[a fit to the RPA's screening (on r2SCAN's bands)] Cl6GeRb2 (space group No. 225): inverse range of the screening = 1.30 Å⁻¹
[a fit to the RPA's screening (on r2SCAN's bands)] Mg4O30Zr13 (space group No. 2): inverse range of the screening = 1.42 Å⁻¹
[a fit to the RPA's screening (on r2SCAN's bands)] BaO3S (space group No. 160): inverse range of the screening = 1.37 Å⁻¹
[a fit to the RPA's screening (on r2SCAN's bands)] SrPtH4 (space group Immm): inverse range of the screening = 1.28 Å⁻¹
[a fit to the RPA's screening (on r2SCAN's bands)] K4Ni3Si12P8 (space group Pm-3n): inverse range of the screening = 1.24 Å⁻¹
[a fit to the RPA's screening (on r2SCAN's bands)] Mg2P2Sr (space group No. 164): inverse range of the screening = 1.18 Å⁻¹
[a fit to the RPA's screening (on r2SCAN's bands)] AsSr (space group No. 189): inverse range of the screening = 1.17 Å⁻¹
[a fit to the RPA's screening (on r2SCAN's bands)] Be5HgI12 (space group No. 23): inverse range of the screening = 1.12 Å⁻¹